r²SCAN+rVV10 with HSE06 band edges predicts that the ZnTe(110) (F4̄3m)/SrMg₂Bi₂(0001) (P3̄m1) interface has a valence-band edge of ZnTe above that of SrMg₂Bi₂ of -1.02 eV and a conduction-band edge of ZnTe above that of SrMg₂Bi₂ of 0.452 eV.
r²SCAN+rVV10 with HSE06 band edges predicts that the CuI(110) (F4̄3m)/AlInN₂(100) (Pmc2₁) [wurtzite (11-20)] interface has a valence-band edge of CuI above that of AlInN₂ of 1.22 eV and a conduction-band edge of CuI above that of AlInN₂ of 1.26 eV.
r²SCAN+rVV10 with HSE06 band edges gives the NaBr(110) (Fm3̄m)/BaBiO₃(101̄) (C2/m) interface a valence-band edge of NaBr above that of BaBiO₃ of -2.35 eV and a conduction-band edge of NaBr above that of BaBiO₃ of 2.40 eV.
r²SCAN+rVV10 with HSE06 band edges predicts that Fm-3m Mg2Si(111) on Fm-3m Rb2Te(111) has a valence-band edge of Mg₂Si above that of Rb₂Te of 1.76 eV and a conduction-band edge of Mg₂Si above that of Rb₂Te of -0.224 eV.
r²SCAN+rVV10 with HSE06 band edges predicts that the LiCl(100) (Fm3̄m)/OsAl₂(001) (I4/mmm) interface has a valence-band edge of LiCl above that of OsAl₂ of -4.35 eV and a conduction-band edge of LiCl above that of OsAl₂ of 2.50 eV.
r²SCAN+rVV10 with HSE06 band edges gives the LiCl(100) (Fm3̄m)/LiZnN(100) (F4̄3m) interface, coincidence cell 3 a valence-band edge of LiCl above that of LiZnN of -4.02 eV and a conduction-band edge of LiCl above that of LiZnN of 1.97 eV.
r²SCAN+rVV10 with HSE06 band edges predicts that the CsPbCl₃(100) (Pm3̄m)/BaTiO₃(100) (Amm2) interface has a valence-band edge of CsPbCl₃ above that of BaTiO₃ of 2.73 eV and a conduction-band edge of CsPbCl₃ above that of BaTiO₃ of 0.767 eV.
r²SCAN+rVV10 with HSE06 band edges predicts that the SnF₄(001) (I4/mmm)/GaO₂H(100) (Pnma) interface has a valence-band edge of SnF₄ above that of GaO₂H of -3.28 eV and a conduction-band edge of SnF₄ above that of GaO₂H of -3.26 eV.
r²SCAN+rVV10 with HSE06 band edges gives P-3m1 La2O3(0001) on R-3m KHoS2(0001) (remark: 4f levels left out) a valence-band edge of La₂O₃ above that of KHoS₂ of -2.71 eV and a conduction-band edge of La₂O₃ above that of KHoS₂ of -0.611 eV.
r²SCAN+rVV10 with HSE06 band edges predicts that Fm-3m BaF2(110) on F-43m ZnTe(110) has a valence-band edge of BaF₂ above that of ZnTe of -5.04 eV and a conduction-band edge of BaF₂ above that of ZnTe of 1.76 eV.
r²SCAN+rVV10 with HSE06 band edges predicts that the SnS₂(0001) (P3̄m1)/SbI₃(0001) (R3̄) interface has a valence-band edge of SnS₂ above that of SbI₃ of -1.08 eV and a conduction-band edge of SnS₂ above that of SbI₃ of -0.983 eV.
r²SCAN+rVV10 with HSE06 band edges predicts that the ZnGeO₃(0001) (R3̄)/CsO(010) (Immm) interface has a valence-band edge of ZnGeO₃ above that of CsO of -2.96 eV and a conduction-band edge of ZnGeO₃ above that of CsO of -1.72 eV.